First-principles data

gas-phase reaction [AlBr3]2 → 2 AlBr3 | r²SCAN-D4//PBE0-D3(BJ) | enthalpy of dissociation at 298 K: 114.0 kJ mol⁻¹
the gas-phase reaction [AlEt3]2 → 2 AlEt3 | r²SCAN-D4//PBE0-D3(BJ) | enthalpy of dissociation at 298 K: 101.9 kJ mol⁻¹
gas-phase reaction [GaH2Et]2 → 2 GaH2Et | ωB97M(2)//PBE0-D3(BJ) (remark: not checked against measurements) | enthalpy of dissociation at 298 K: 105.8 kJ mol⁻¹
gas-phase reaction [RhCl(CO)2]2 → 2 RhCl(CO)2 | r²SCAN-D4//PBE0-D3(BJ) (remark: not checked against measurements) | enthalpy of dissociation at 298 K: 229.4 kJ mol⁻¹
gas-phase reaction [InMe2(OH)]2 → 2 InMe2(OH) | PBE0-D3(BJ) (remark: not checked against measurements) | enthalpy of dissociation at 298 K: 192.0 kJ mol⁻¹ | entropy change of the reaction at 298 K and 1 bar: 201 J/(mol K)
gas-phase reaction [BMe2(OEt)]2 → 2 BMe2(OEt) | r²SCAN-D4//PBE0-D3(BJ) (remark: not checked against measurements) | enthalpy of dissociation at 298 K: 20.2 kJ mol⁻¹
gas-phase reaction [BH2F]2 → 2 BH2F | ωB97M-V//PBE0-D3(BJ) (remark: not checked against measurements) | enthalpy of dissociation at 298 K: 58.8 kJ mol⁻¹ | ΔG$_{rxn}$ at 298 K and 1 bar: 10 kJ mol⁻¹ | ΔG$_{rxn}$ at 500 K and 1 bar: -24 kJ mol⁻¹ | ΔG$_{rxn}$ at 700 K and 1 bar: -57 kJ mol⁻¹
gas-phase reaction [InMeCl2]2 → 2 InMeCl2 | r²SCAN-D4//PBE0-D3(BJ) | enthalpy of dissociation at 298 K: 132.8 kJ mol⁻¹
gas-phase reaction [B(NCO)3]2 → 2 B(NCO)3 | ωB97M(2)//PBE0-D3(BJ) (remark: not checked against measurements; the dimer is a loose pair) | enthalpy of dissociation at 298 K: 17.2 kJ mol⁻¹
gas-phase reaction [Ga(nPr)3]2 → 2 Ga(nPr)3 | PBE0-D3(BJ) | enthalpy of dissociation at 298 K: 21.9 kJ mol⁻¹ | entropy change of the reaction at 298 K and 1 bar: 172 J/(mol K)
gas-phase reaction [TiBr4]2 → 2 TiBr4 | PBE0-D3(BJ) (remark: not checked against measurements; the dimer is a loose pair) | enthalpy of dissociation at 298 K: 17.0 kJ mol⁻¹ | entropy change of the reaction at 298 K and 1 bar: 154 J/(mol K)
gas-phase reaction Cu2I2 → 2 CuI | CCSD(T)//PBE0-D3(BJ) (remark: not checked against measurements) | ΔH$_{diss}$(298 K): 244.3 kJ mol⁻¹